r2SCAN gives a (010)-oriented surface of orthorhombic Sc2Ni2Zn (Immm) (5.1 Å film) a surface energy of 1.86 J/m2. PET-MAD-S 1.6 (machine-learned potential) gives a (110)-oriented surface of tetragonal ordered AgCl0.5Br0.5 (I-42d) (10.6 Å film) a surface energy of 0.08 J/m2. r2SCAN predicts that a (110)-oriented surface of tetragonal Hf2CN (P4/nmm) (4.6 Å film) has a surface energy of 1.89 J/m2. LDA gives a (11-20)-oriented surface of hexagonal SrCuGe (P63/mmc) (6.2 Å film) (remark: doubtful: it includes the strain energy of another functional's geometry) a surface energy of 1.20 J/m2. MACE-MPA-0 (machine-learned potential) predicts that the (100) surface of YbRu2Ge2 (I4/mmm) (8.4 Å film) has a surface energy of 1.63 J/m2. r2SCAN gives a (110)-oriented surface of cubic ScRhCoIn (F-43m) (8.8 Å film) a surface energy of 1.71 J/m2. PET-OMAD-S (machine-learned potential) gives the (100) surface of Cd4ZnTe5 (I-4) (5.1 Å film) a surface energy of 0.40 J/m2. PBEsol predicts that the (11-20) surface of MgCd4S5 (R3m) (6.2 Å film) has a surface energy of 0.50 J/m2. PBEsol+U gives a (110)-oriented surface of monoclinic Sc2CrF8 (C2/m) (5.1 Å film) (remark: doubtful: it includes the strain energy of another functional's geometry) a surface energy of 0.52 J/m2. PBEsol predicts that a (001)-oriented surface of monoclinic Ta2Pt4Ni3 (C2/m) (7.5 Å film) has a surface energy of 2.69 J/m2. HSE06 gives a (100)-oriented surface of tetragonal Pt2Sn (I4/mmm) (5.9 Å film) (remark: doubtful: it includes the strain energy of another functional's geometry) a surface energy of 1.41 J/m2. r2SCAN gives a (010)-oriented surface of monoclinic ordered Mg0.5Cd0.25Zn0.25S (Cm) (8.0 Å film) a surface energy of 0.53 J/m2. HISS predicts that a (001)-oriented surface of orthorhombic Mg5ZnGa6 (Immm) (12.7 Å film) (remark: doubtful: it includes the strain energy of another functional's geometry) has a surface energy of 0.69 J/m2. r2SCAN+D3(BJ) gives a (11-20)-oriented surface of hexagonal GeC (P-6m2) (6.4 Å film) a surface energy of 2.16 J/m2. WC predicts that a (11-20)-oriented surface of NiAs-type TiSe (P63/mmc) (8.4 Å film) (remark: doubtful: it includes the strain energy of another functional's geometry) has a surface energy of 1.18 J/m2. mBEEF predicts that a (0001)-oriented surface of rhombohedral Y2Pt6Si (R-3m) (11.5 Å film) (remark: doubtful: it includes the strain energy of another functional's geometry) has a surface energy of 0.91 J/m2. HSE06 gives the (010) surface of KLiBr2 (Cmcm) (14.5 Å film) a surface energy of 0.21 J/m2. r2SCAN+D3(BJ)-ATM predicts that a (001)-oriented surface of orthorhombic LaYO3 (5.8 Å film) has a surface energy of 1.38 J/m2. PET-OMat-S (machine-learned potential) gives a (11-20)-oriented surface of hexagonal KZnP (P-6m2) (6.0 Å film) a surface energy of 0.48 J/m2. r2SCAN predicts that a (11-20)-oriented surface of rhombohedral ordered Ga0.5Al0.5P (R-3m) (9.6 Å film) has a surface energy of 1.02 J/m2. HSE06 gives a (11-20)-oriented surface of trigonal SrRuFeO6 (P312) (10.1 Å film) a surface energy of 0.39 J/m2. PBEsol predicts that a (110)-oriented surface of tetragonal La5AgIn4 (P4/mmm) (7.8 Å film) has a surface energy of 0.86 J/m2. PBEsol predicts that the (11-20) surface of RuCo3 (P-6m2) (7.7 Å film) has a surface energy of 3.01 J/m2. r2SCAN+D3(BJ)-ATM gives a (11-20)-oriented surface of rhombohedral ordered In0.2Al0.8As0.2Sb0.8 (R3m) (6.5 Å film) a surface energy of 0.70 J/m2. r2SCAN gives a (010)-oriented surface of monoclinic Bi2Te2Se (P21/m) (4.3 Å film) a surface energy of 0.16 J/m2. PBEsol predicts that a (0001)-oriented surface of hexagonal Zr3In (P63/mmc) (10.3 Å film) has a surface energy of 1.71 J/m2. r2SCAN gives a (001)-oriented surface of monoclinic La4RhIn (C2/c) (11.2 Å film) a surface energy of 0.84 J/m2. PBEsol gives the (110) surface of Fe5Pt3PdNi (P4mm) (7.5 Å film) a surface energy of 2.46 J/m2. PBEsol gives a (11-20)-oriented surface of rhombohedral Mo2GaC (R3m) (9.0 Å film) a surface energy of 2.56 J/m2. HSE06 predicts that a (100)-oriented surface of tetragonal Au4Cu3 (I4/mmm) (5.8 Å film) (remark: doubtful: it includes the strain energy of another functional's geometry) has a surface energy of 1.03 J/m2. SevenNet-l3i5 (machine-learned potential) predicts that a (11-20)-oriented surface of rhombohedral Mn2Fe2Co (R3m) (6.1 Å film) has a surface energy of 2.35 J/m2. PBEsol+D3 predicts that a (010)-oriented surface of monoclinic AgCdInSe3 (Cm) (10.7 Å film) (remark: doubtful: it includes the strain energy of another functional's geometry) has a surface energy of 0.48 J/m2.